At the r2SCAN+rVV10 level, C6H6CeNO8S (P-1) shows an elastic constant (C11) of 83.6 GPa, an elastic constant (C12) of 18.1 GPa, an elastic constant (C13) of 19.9 GPa, an elastic constant (C22) of 85.3 GPa, an elastic constant (C23) of 22.0 GPa and an elastic constant (C33) of 110 GPa.
At the r2SCAN level, Sc4CoSn (C2/c) shows a states at the Fermi level per eV per atom of its element (Sc 3d) of 0.65, a states at the Fermi level per eV per atom of its element (Co 3d) of 0.20, a states at the Fermi level per eV per atom of its element (Sn 5s) of 0.017 and a states at the Fermi level per eV per atom of its element (Sn 5p) of 0.22.
According to r2SCAN, tetragonal intermetallic Ti2PtAl (#123) has a formation energy of -0.79 eV/atom.
At the HSE06 level, BiCuO3 (Pnma) shows a calculated band gap of 1.59 eV.
At the r2SCAN+U level, orthorhombic sodium aluminum chromium fluoride NaAlCrF6 (#74) shows a hole mass (along a) of 7.8 m_e and a hole mass (along b) of 42 m_e.
At the r2SCAN+rVV10 level, monoclinic potassium neptunium chloride K2NpCl6 (#12) shows an electron density of states mass of 5.4 m_e, an effective density of conduction states at 300 K of 3.2e+20 per cm³, a distance to the next conduction band of its spin of 0.01 eV, a distance to the conduction bottom of the other spin of 0.50 eV, a hole mass of 18 m_e and a hole density of states mass of 8.9 m_e.
According to r2SCAN, Ca8Au3As2 (Cmmm) has a mean Bader basin volume (Ca) of 16.2 Å³, a mean Bader basin volume (Au) of 45.8 Å³ and a mean Bader basin volume (As) of 48.3 Å³.
At the r2SCAN level, orthorhombic intermetallic HfMnIr2 (#47) shows a mean Bader charge (Hf) of 1.80 e, a mean Bader charge (Mn) of 0.89 e and a mean Bader charge (Ir) of -1.35 e.
At the r2SCAN+rVV10 level, monoclinic Cu2SeBr3 (#12) shows a field gradient Vzz (Se) of 39.4 ×10²¹ V/m² and a field gradient's asymmetry (Se) of 0.20.
At the r2SCAN+rVV10 level, rhombohedral Pt2Te4Cl (#166) shows a mean interband ε2 from 800 to 2500 nm of 20.
At the r2SCAN shifted to the HSE06 gap level, RaCaOsO6 (P312) shows a refractive index at 589 nm (across c) of 2.49 and a refractive index at 589 nm (along c) of 2.48.
At the r2SCAN level, triclinic potassium fluorochromate (#1) shows an energy above hull of 0.0 meV/atom, a cohesive energy of 4.48 eV/atom and a density of 2.73 g/cm³. In the lab, KCrO3F (tetragonal, I41/a) shows a density of 2.66 g/cm³ (single crystal).
According to r2SCAN, tetragonal Ba2Cu2AmNbO8 (#123) has a net magnetic moment of 0.00 μB/atom.
According to r2SCAN, trigonal intermetallic Mg3Rh2Pt (#164) has a calculated band gap with spin-orbit coupling of 0.00 eV.
According to r2SCAN, tetragonal GdScGeH (#139) has a site moments (Sc) of -0.03 μB.
According to r2SCAN shifted to the HSE06 gap + spin-orbit coupling, monoclinic bismuth magnesium titanate (#14) has an onset of direct absorption at 1 per μm of 3.36 eV, a calculated onset above band gap of 0.30 eV, an onset of direct absorption at 10 per μm of 3.61 eV, a direct absorption at 589 nm of 0.00 per μm and an efficiency of an ideal solar cell 0.5 μm thick by direct absorption of 1.8 %.
At the r2SCAN level, tetragonal La3Ni2Si2N3 (#139) shows a mean Bader basin volume (La) of 19.8 Å³, a mean Bader basin volume (Ni) of 14.2 Å³, a mean Bader basin volume (Si) of 11.4 Å³ and a mean Bader basin volume (N) of 16.2 Å³.
At the r2SCAN+rVV10 level, orthorhombic rubidium palladium molybdenum sulfide Rb2PdMoS4 (#70) shows a mean electron effective mass of 2.80 m_e.
According to r2SCAN, tetragonal calcium cobalt rhodium silicide CaCoRhSi2 (#119) has an interband ε2 (0.5 eV) of 28, an interband ε2 (0.75 eV) of 35, an interband ε2 (1 eV) of 21, an interband ε2 (1.25 eV) of 25, an interband ε2 (1.5 eV) of 24 and an interband ε2 (2 eV) of 13.
According to r2SCAN, orthorhombic rubidium magnesium scandium oxide RbMgScO3 (#63) has an energy above hull of 33 meV/atom, a cohesive energy of 5.42 eV/atom and a density of 3.99 g/cm³.
According to r2SCAN, tetragonal barium bismuth oxide Ba4Bi2O (#107) has a r2SCAN gap without the coupling of 0.89 eV.
At the r2SCAN level, monoclinic KPrP4O12 (#15) shows a distance to the next valence band of 0.04 eV.
At the r2SCAN level, tetragonal NH4CuCl3 (#115) shows a volume of 12.5 Å³/atom.
According to HSE06, Bi2Se2S (Pnma) has a calculated least direct gap of 1.55 eV, a calculated band gap with spin-orbit coupling of 1.02 eV and a calculated least direct gap with spin-orbit coupling of 1.02 eV.